GGA-PBEsol predicts that ZrSi3C4 [P3m1] has a ΔHf of -0.08 eV per atom.

GGA-PBE gives Sc5In2N7 [C2/m] (C2/m order with 38% unlike pairs) a ΔHf of -1.23 eV per atom.

GGA-PBEsol predicts that W4GaSe8 [F-43m] has a ΔHf of -0.46 eV per atom.

PET-OMat-S+D3(BJ) (machine-learned potential) predicts that Cu2PbSiSe4 [I-4] has a ΔHf of -0.19 eV per atom.

WC gives GeSb2Se4 [I-4m2] (remark: doubtful: it includes the strain energy of another functional's geometry) a ΔHf of -0.17 eV per atom.

PET-OMat-S (machine-learned potential) predicts that MnNbSn2 [P21] has a ΔHf of 0.06 eV per atom.

PET-OMat-S (machine-learned potential) predicts that La2Ru3Pt3B4 [P6/mmm] has a ΔHf of -0.51 eV per atom.

PBE+D3(BJ) gives Hf2S3Te [P3m1] a ΔHf of -1.28 eV per atom.

MACE-MPA-0 (machine-learned potential) gives InAlGa2S6 [Cm] a ΔHf of -0.70 eV per atom.

GGA-PBE predicts that Ca2FeTaO6 [P4/mmm] has a ΔHf of -2.54 eV per atom.

PBE+D4 predicts that KZnLuH6 [P3m1] (remark: doubtful: it includes the strain energy of another functional's geometry) has a ΔHf of -0.18 eV per atom.

GGA-PBEsol predicts that Sc2InBN4 [R-3m] has a ΔHf of -0.55 eV per atom.

r2SCAN+D3(BJ) gives HgCl [Fm-3m] (remark: doubtful) a ΔHf of -0.33 eV per atom. As measured, Hg2Cl2 (calomel, tetragonal, I4/mmm) has a formation enthalpy of -264.9 kJ/mol (298 K).

GGA-PBEsol gives TaCrN2 [P3m1] (in the ferromagnetic phase) a ΔHf of -0.72 eV per atom.

MACE-MPA-0 (machine-learned potential) gives SrSnNb2O6 [P4/mmm] a ΔHf of -2.43 eV per atom.

revPBE predicts that Ca2TiSnO6 [P4mm] (remark: doubtful: it includes the strain energy of another functional's geometry) has a ΔHf of -2.40 eV per atom.

GGA-PBE predicts that Li6CO [P-6m2] has a ΔHf of -0.36 eV per atom.

PBE+U gives ABW-type CsFeSiO4 a ΔHf of -2.52 eV per atom.

rev-vdW-DF2 gives Ti5Pt3Si8 [Pm] a ΔHf of -0.55 eV per atom.

r2SCAN+rVV10 gives Sn3GeO4 [Cm] a ΔHf of -1.24 eV per atom.

GGA-PBE gives NbW2MoSi8 [P2/m] a ΔHf of -0.41 eV per atom.

SCAN predicts that Tl2Ga2SeTe3 [Pma2] (remark: doubtful: it includes the strain energy of another functional's geometry) has a ΔHf of -0.41 eV per atom.

GGA-PBEsol predicts that Fe2TaNbO8 [Imm2] (remark: not the ground state) has a ΔHf of -2.12 eV per atom.

r²SCAN predicts that LaTiSO6 [P312] (remark: doubtful: it includes the strain energy of another functional's geometry) has a ΔHf of -2.41 eV per atom.

GGA-PBE predicts that HfZrO4 [Pc] has a ΔHf of -3.49 eV per atom.

GGA-PBEsol gives a 2D form of CoCrS2Cl2 a ΔHf of -0.73 eV per atom.

revPBE gives MgZnS2 [P3m1] a ΔHf of -1.05 eV per atom.

SevenNet-0 (machine-learned potential) predicts that Li6CdIn5 [P3m1] has a ΔHf of -0.28 eV per atom.

GGA-PBE gives AgSbHf2O6 [R3] a ΔHf of -2.36 eV per atom.

SevenNet-0 (machine-learned potential) gives In8P3As5 [Amm2] (Amm2 order with 42% unlike pairs) a ΔHf of -0.22 eV per atom.

PBE+D3(BJ) predicts that InBiO2 [P4mm] has a ΔHf of -1.04 eV per atom.

GGA-PBEsol predicts that Na2Zn2CSe [P4mm] has a ΔHf of 0.00 eV per atom.